formula & space group & functional & result \\
\hline
LiInP2O7 & P21, no. 4 & r²SCAN & √⟨u_a²⟩ of Li at 298 K 0.130 Å; u_rms(Li) along b at 298 K 0.113 Å; r.m.s. amplitude of thermal vibration of Li along the c-axis at T = 298 K 0.129 Å; √⟨u_a²⟩ of In at 298 K 0.077 Å; u_rms(In) along b at 298 K 0.071 Å; r.m.s. amplitude of thermal vibration of In along the c-axis at T = 298 K 0.077 Å \\
BaCa4Co2N4 & P4/ncc & r²SCAN & r.m.s. amplitude of thermal vibration of N along the c-axis at T = 298 K 0.080 Å; 298 K rms displacement ⟨u_⊥c²⟩^(1/2) of nitrogen atoms 0.103 Å \\
EuZrS3 & Pnma, no. 62 & r²SCAN & √⟨u_a²⟩ of S at 298 K 0.094 Å; u_rms(S) along b at 298 K 0.099 Å; r.m.s. amplitude of thermal vibration of S along the c-axis at T = 298 K 0.101 Å \\
CuGaTeS & Cc, no. 9 & r²SCAN & √⟨u_a²⟩ of Cu at 298 K 0.122 Å; u_rms(Cu) along b at 298 K 0.121 Å; r.m.s. amplitude of thermal vibration of Cu along the c-axis at T = 298 K 0.120 Å; √⟨u_a²⟩ of Ga at 298 K 0.099 Å; u_rms(Ga) along b at 298 K 0.098 Å; r.m.s. amplitude of thermal vibration of Ga along the c-axis at T = 298 K 0.096 Å \\
Sr2FeF7 & P21/c, no. 14 & r²SCAN+U & √⟨u_a²⟩ of F at 298 K 0.115 Å; u_rms(F) along b at 298 K 0.108 Å; r.m.s. amplitude of thermal vibration of F along the c-axis at T = 298 K 0.106 Å \\
Sr2TiO(PO4)2 & Cc, no. 9 & r²SCAN & √⟨u_a²⟩ of P at 298 K 0.068 Å; u_rms(P) along b at 298 K 0.064 Å; r.m.s. amplitude of thermal vibration of P along the c-axis at T = 298 K 0.068 Å; √⟨u_a²⟩ of O at 298 K 0.093 Å; u_rms(O) along b at 298 K 0.087 Å; r.m.s. amplitude of thermal vibration of O along the c-axis at T = 298 K 0.095 Å \\
Sr3CaSe4 & Cmmm, no. 65 & r²SCAN+rVV10 & √⟨u_a²⟩ of Se at 298 K 0.094 Å; u_rms(Se) along b at 298 K 0.095 Å; r.m.s. amplitude of thermal vibration of Se along the c-axis at T = 298 K 0.094 Å \\
TiB & Pnma, no. 62 & r²SCAN & √⟨u_a²⟩ of Ti at 298 K 0.051 Å; u_rms(Ti) along b at 298 K 0.052 Å; r.m.s. amplitude of thermal vibration of Ti along the c-axis at T = 298 K 0.051 Å; √⟨u_a²⟩ of B at 298 K 0.062 Å; u_rms(B) along b at 298 K 0.057 Å; r.m.s. amplitude of thermal vibration of B along the c-axis at T = 298 K 0.065 Å \\
LiNbO3-type MgTiO3 & R3c, no. 161 & r²SCAN & r.m.s. amplitude of thermal vibration of Mg along the c-axis at T = 298 K 0.073 Å; 298 K rms displacement ⟨u_⊥c²⟩^(1/2) of magnesium atoms 0.070 Å; r.m.s. amplitude of thermal vibration of Ti along the c-axis at T = 298 K 0.057 Å; 298 K rms displacement ⟨u_⊥c²⟩^(1/2) of titanium atoms 0.059 Å; r.m.s. amplitude of thermal vibration of O along the c-axis at T = 298 K 0.072 Å; 298 K rms displacement ⟨u_⊥c²⟩^(1/2) of oxygen atoms 0.069 Å \\
HgZnSe2 & Pna21, no. 33 & r²SCAN+rVV10 & √⟨u_a²⟩ of Hg at 298 K 0.178 Å; u_rms(Hg) along b at 298 K 0.176 Å; r.m.s. amplitude of thermal vibration of Hg along the c-axis at T = 298 K 0.176 Å; √⟨u_a²⟩ of Zn at 298 K 0.133 Å; u_rms(Zn) along b at 298 K 0.132 Å; r.m.s. amplitude of thermal vibration of Zn along the c-axis at T = 298 K 0.132 Å \\
LaAg2Si2 & I4/mmm, no. 139 & r²SCAN & r.m.s. amplitude of thermal vibration of La along the c-axis at T = 298 K 0.082 Å; 298 K rms displacement ⟨u_⊥c²⟩^(1/2) of lanthanum atoms 0.074 Å; r.m.s. amplitude of thermal vibration of Ag along the c-axis at T = 298 K 0.092 Å; 298 K rms displacement ⟨u_⊥c²⟩^(1/2) of silver atoms 0.094 Å; r.m.s. amplitude of thermal vibration of Si along the c-axis at T = 298 K 0.077 Å; 298 K rms displacement ⟨u_⊥c²⟩^(1/2) of silicon atoms 0.084 Å \\
Ba2OTe & Cmcm & r²SCAN+rVV10 & √⟨u_a²⟩ of Ba at 298 K 0.109 Å; u_rms(Ba) along b at 298 K 0.116 Å; r.m.s. amplitude of thermal vibration of Ba along the c-axis at T = 298 K 0.136 Å; √⟨u_a²⟩ of O at 298 K 0.111 Å; u_rms(O) along b at 298 K 0.114 Å; r.m.s. amplitude of thermal vibration of O along the c-axis at T = 298 K 0.119 Å \\